cubic CsNa2As (Fm-3m) was studied in DFT-PBEsol, where its bulk modulus B equals 21 GPa.
tetragonal ordered IrGa0.2Al0.8 (P4/mmm) (on the lattice of Co5GaAl4) was studied in DFT-r2SCAN, where its bulk modulus B equals 526 GPa.
trigonal MoVGaC (P-3m1) was studied in PET-OMat-S (machine-learned potential), where its bulk modulus B equals 167 GPa.
HgBiP (R3m) was studied in SevenNet-0 (machine-learned potential) (remark: doubtful: it relaxed to a cell whose proportions differ from the given one's by over 8%), where its bulk modulus B equals 24 GPa.
Ag2BiAlSe4 (C2/m) was studied in PET-OMat-S (machine-learned potential), where its bulk modulus B equals 57 GPa.
Within rev-vdW-DF2, BaSrSbBr (R3m) is found to have a bulk modulus B of 24 GPa.
trigonal Al8N3As4Sb (P3m1) was studied in MACE-MPA-0 (machine-learned potential) (remark: doubtful: it relaxed to a cell whose proportions differ from the given one's by over 8%), where its bulk modulus B equals 85 GPa.
Within PET-OMAD-S (machine-learned potential), trigonal Sc6C (P-31m) is found to have a bulk modulus B of 51 GPa.
Within DFT-PBEsol, AuNiS2 (P2/c) is found to have a bulk modulus B of 110 GPa.
tetragonal YScAl6 (P4/mmm) was studied in PET-MAD-S 1.6 (machine-learned potential), where its bulk modulus B equals 75 GPa.
Within MACE-MPA-0 (machine-learned potential), tetragonal YTeSe2O (P4/nmm) is found to have a bulk modulus B of 51 GPa.
Ni2Si3Ge (Pn-3m) was studied in MACE-MPA-0 (machine-learned potential), where its bulk modulus B equals 141 GPa.